Simulation summary

BaSrOsRhO₆ in R3
functional: HSE
remark: doubtful
calculated energy gap: 1.37 eV